## single O vacancy near where Al<sub>2</sub>O<sub>3</sub> meets the As-terminated (001) face of In<sub>0.5</sub>Ga<sub>0.5</sub>As, 1.3 Å into the amorphous Al2O3 from interface 2, the lower As-terminated (001) face of In0.5Ga0.5As against Al2O3, at a site bonded to 3 Al
HSE06 results
remark: one site in one model; includes a wider rearrangement of the stack; not converged with the cell's size; a lower structure may be missing; this method missed its lab check
(+2/0) charge transition level above the VBM of In<sub>0.5</sub>Ga<sub>0.5</sub>As: 0.34 eV
E<sub>CBM</sub>(In<sub>0.5</sub>Ga<sub>0.5</sub>As) − ε(+2/0): 0.18 eV
thermodynamic transition level ε(+2/0) relative to the valence band maximum of amorphous Al<sub>2</sub>O<sub>3</sub>: 3.97 eV
E<sub>C</sub> − E<sub>t</sub> (+2/0, a-Al<sub>2</sub>O<sub>3</sub>): 1.46 eV

## F-decorated As vacancy near the interface of In<sub>0.5</sub>Ga<sub>0.5</sub>As grown pseudomorphically on InP(001), 0.8 Å into the In0.5Ga0.5As from interface 1
TASK results
remark: one site in one model; a metastable level in HSE06; the same calculation in HSE06 missed its lab check
(+2/+1) charge transition level above the VBM of In<sub>0.5</sub>Ga<sub>0.5</sub>As: 0.49 eV